Compound  Symmetry  Case  Method  Remark  Surface energy [J/m2]  measured
GaAlNAs  R3m  (11-20) surface, 7.1 Å film  DFT (PBEsol)  doubtful: it includes the strain energy of another functional's geometry  0.3  -
MoPt2-type VPt₂  -  (001) surface, thickness t = 12.6 Å  rev-vdW-DF2  -  2.7  -
monoclinic W₂Mo₃  C2/m  (100) surface, thickness t = 7.0 Å  DFT (PBE)  doubtful: it includes the strain energy of another functional's geometry  3.3  -
Cu2ZrP2  P-3m1  (0001) surface, 12.2 Å film  PET-MAD-S 1.6 (machine-learned potential)  -  0.8  -
tetragonal YScInN₃  I4mm  (110) surface, thickness t = 9.4 Å  r2SCAN meta-GGA  -  1.0  -
orthorhombic HfWO₄  Cmmm  (010) surface, thickness t = 3.5 Å  WC  doubtful: it includes the strain energy of another functional's geometry  1.3  -
MgZn3O4  Amm2  (010) surface, 7.8 Å film  MACE-MPA-0 (machine-learned potential)  -  2.3  -
beta-gallium sesquioxide  C2/m  (100) surface, thickness t = 17.9 Å  DFT (PBEsol)  -  0.6  -
LaScSi  I4/mmm  (100) surface, 4.3 Å film  MACE-MPA-0 (machine-learned potential)  -  0.9  -
trigonal rubidium hexafluorostannate(IV)  P3̄m1  (112̄0) surface, thickness t = 9.3 Å  PW91  -  0.3  -
rock-salt indium monoarsenide  Fm3̄m  (001) surface, thickness t = 8.5 Å  rSCAN  doubtful: it includes the strain energy of another functional's geometry  0.4  InAs (F-43m): surface energy = 0.43 J/m² (single crystal, (110) face, indentation)
rhombohedral PdZn  R3̄m  (112̄0) surface, thickness t = 5.7 Å  DFT (PBE)  doubtful: it includes the strain energy of another functional's geometry  1.2  -